bare Mo(110) versus 4H-SiC(0001), with one H on each top Si atom, initial uptake of MoF6 with no inhibitor, precursor pressure of 10 Pa by transition-state theory on r²SCAN+rVV10 (no better than guessing on published processes) (remark: this method missed its lab check on sticking probabilities; first steps on ideal surfaces, not a film's selectivity; the limits are for a further step that takes 1 s or no time; this approach missed its lab check on selectivity; uptake on Mo(110) may be too high) => lower limit of log10 of the uptake rate on Mo(110) over that on H-terminated SiC (250 °C) 15.0, lower limit of log10 of the uptake rate on Mo(110) over that on H-terminated SiC (400 °C) 12.5, lower limit of log10 of the uptake rate on Mo(110) over that on H-terminated SiC (550 °C) 10.8, upper limit of log10 of the uptake rate on Mo(110) over that on H-terminated SiC (250 °C) 25.9, upper limit of log10 of the uptake rate on Mo(110) over that on H-terminated SiC (400 °C) 21.0, upper limit of log10 of the uptake rate on Mo(110) over that on H-terminated SiC (550 °C) 17.8